Simulation summary

According to r2SCAN ΔSCF on r2SCAN+rVV10 geometries, a C atom (in C4F5; bonded to 2 C and F) of reacted hexafluorobutadiene (split into C4F5 (on Si) and F (on Si)) on Si(100)-(2×1):H with H–Si–Si–H dimers (at a coverage of 0.85/nm²) (remark: its lab check passed, but had no case like this; other products may be lower) has a core-level C 1s binding energy (from the vacuum level of the adsorbate-free surface, calibrated to one measured line) of 292.08 eV. At the LAK on r2SCAN geometries level, an In atom (bonded to 5 O; 2.66 Å from the defect) at interstitial H (charge -1; as a hydroxyl; nearest metals In at 2.3 Å, Zn at 2.4 Å, Zn at 2.6 Å, In at 2.7 Å and Zn at 2.7 Å) in amorphous In-Zn oxide (In:Zn = 1:3) (remark: such values missed their lab check, which had only other elements; a learned potential made the glass; it may ionize in a larger cell; metals trap two of the electrons, and in HSE06 such forms are almost never as stable as charge +1) shows a quadrupole coupling C_Q of ¹¹⁵In of 260 MHz. At the rev-vdW-DF2 level, an acetylacetonate (acac) adlayer on Ni/Si-terminated NiSi(111) (1.16 nm² cell, acac: acetylacetonate) (remark: not checked against measurements; the surface itself rearranges; a forced packing, past saturation) shows a mean formation energy per adsorbate (5.2 per nm², against CH4(g), H2O(g) and H2(g)) of 5.26 eV. According to r2SCAN+rVV10, the reaction SiHCl3(g) → SiHCl2* + Cl* (dissociative adsorption) at the two atoms of one dimer (bare Ge and bare Ge) on pseudomorphic Si0.75Ge0.25(001)-2×1 on the Si lattice (−1.0% strain), with co-adsorbed H on sites surrounding the reaction site (lateral cell area of 2.36 nm²) (remark: not checked against measurements; one random arrangement of the alloy) has an adsorption energy before reaction (negative if bound) of -0.40 eV and a reaction energy (from the separated reactants to the product) of -1.69 eV. At the scalar-relativistic CCSD(T) level, an isolated pair of neutral N and P atoms (lowest electronic state found, head-on collision, by centre-of-mass energy) (remark: not checked against measurements) shows a distance of closest approach (at 1000 eV) of 0.3118 Å and a distance of closest approach (at 3000 eV) of 0.1814 Å. At the rev-vdW-DF2 level, the reaction CH3CHCH* → CH3CCH* + H* on N-terminated ε-TaN(10-11) (remark: this method missed its lab check) shows an activation barrier from the adsorbed reactant of 0.46 eV. At the r2SCAN ΔSCF on r2SCAN+rVV10 geometries level, an N atom (bonded to H, and to 3 Ru of the surface) of intact adsorbed NH on 1 ML H(fcc)/Ru(0001) (at a coverage of 0.99/nm²) (remark: not checked against measurements; at best metastable, as a reacted form is lower; a bond of the surface opens) shows a core-level N 1s binding-energy shift (relative to N bonded to 3 H in gaseous NH3, after adding the adsorbate-free surface's work function) of -3.11 eV, an initial-state part of the N 1s shift (relative to N bonded to 3 H in gaseous NH3, after adding the adsorbate-free surface's work function) of 2.38 eV and a final-state (screening) part of the N 1s shift (relative to N bonded to 3 H in gaseous NH3, after adding the adsorbate-free surface's work function) of -5.49 eV. According to r2SCAN+rVV10, the reaction AsH3(g) → AsH2* + H* (dissociative adsorption) at the two atoms of one dimer (bare Ge and bare Ge) on clean, fully strained Si0.5Ge0.5(001)-2×1, lattice-matched in plane to Si (strain −2.0%) (lateral cell area of 2.36 nm²) (remark: not checked against measurements; one random arrangement of the alloy) has an adsorption energy before reaction (negative if bound) of -0.86 eV and a reaction energy (from the separated reactants to the product) of -1.75 eV. At the r²SCAN level, cleavage on the (11-20) plane of Si3N4 (P63/m) (β-Si3N4-type structure, a cut that shares one atomic plane's atoms between the two sides, with N outermost on both sides) (remark: not checked against measurements) shows a relaxed work of separation (both faces together, in the 1×1 cell) of 4.35 J/m². At the HSE06-D3(BJ)//r2SCAN+rVV10 level, bis(ethylcyclopentadienyl)ruthenium adsorbed on a full inhibitor layer of 2,2,6,6-tetramethyl-3,5-heptanedione (enol) (bound by Hthd + OH* → C11H19O2* + H2O; 1.4 per nm²), less one molecule per cell, on a-SiO2 with a surface OH coverage of 4.1 per nm² (slab cell with a surface area of 1.45 nm²) (remark: not checked against measurements; one patch of a glass that a learned potential made; the slab has a lower form) shows a molecular adsorption energy (negative if bound) of -1.08 eV. According to PBEsol ΔSCF on r2SCAN+rVV10 geometries, a surface O atom (bonded to 3 Mo, and to Al of the adsorbate; 0.1 Å above the adsorbate-free surface's top heavy atom) beside intact adsorbed AlMe2(OiPr) on Mo(110), with half a layer of O in threefold hollows (2×1) (coverage 0.89 per nm²) (remark: its lab check passed, but had no case like this; at best metastable, as a reacted form is lower) has a core-level O 1s binding energy (from the Fermi level, calibrated to one measured line) of 531.13 eV. According to ωB97M-V//ωB97X-D3(BJ), the appearance of I⁺ from gaseous TeI3 under electron impact (co-products: TeI2 + 2 e⁻) (remark: not checked against measurements) has a thermochemical threshold energy at 0 K of 10.73 eV. According to B2GP-PLYP-D3(BJ)//ωB97X-D3(BJ), the gas-phase dissociative ionization e⁻ + TaF3 → TaF2⁺ + F + 2 e⁻ (remark: not checked against measurements) has a thermochemical threshold energy at 0 K of 14.64 eV. At the r²SCAN level, an O atom (bonded to 2 In and 2 Ga; to 2 In and 1 Ga without the defect; 2.84 Å from the defect) at interstitial H (charge -1; as a hydroxyl; nearest metals Ga at 2.4 Å, In at 2.5 Å, Zn at 2.6 Å, In at 2.6 Å and Ga at 3.5 Å) in melt-quenched amorphous InGaZnO4 (quench rate 3 K/ps) (remark: such values missed their lab check; a learned potential made the glass; metals trap two of the electrons, and in HSE06 such forms are almost never as stable as charge +1; includes a lasting rearrangement of the glass) shows a quadrupole coupling C_Q of ¹⁷O of 1.71 MHz and a field-gradient asymmetry η of 0.68. According to GGA-PBEsol, W 5-atom cluster supported on TiN(111) with a complete F layer occupying the next layer of N sites (most stable configuration found, no reaction with the surface) (remark: the same calculation in r2SCAN+rVV10 missed its lab check; a larger cell may hold a lower, longer shape; rests on an intact structure that is metastable against reacting with the surface; an idealized termination) has a binding energy per atom against isolated adatoms (positive if bound) of 5.00 eV, an energy to detach one atom as an isolated adatom of 7.19 eV, an energy per atom relative to the bulk metal of 4.07 eV, a binding energy per atom against free atoms (positive if bound) of 5.07 eV and an energy to split into adsorbed clusters of 3 and 2 atoms of 7.95 eV. At the r2SCAN ΔSCF level, a Ga atom (with a share of the trapped electrons; neighbours O at 1.98, 1.99 and 2.02 Å; nearest metal Zn at 2.50 Å; 1.62 Å from the defect) at an O vacancy holding one H (charge -1; as H on metal; the missing O was bonded to 1 In, 1 Ga and 2 Zn; nearest metals Zn at 1.4 Å, Ga at 1.6 Å, Zn at 2.3 Å, In at 2.4 Å and Ga at 3.4 Å) in a-In–Ga–Zn–O with cation ratio In:Ga:Zn = 1:3:2 (remark: not checked against measurements; a learned potential made the glass; it may ionize in a larger cell; metals trap two of the electrons, and in HSE06 such forms are almost never as stable as charge +1; without the cell's charged background, about 0.2 eV higher per unit of positive charge) shows a core-level Ga 2p binding-energy shift (relative to its element's mean in the defect-free film) of -0.56 eV.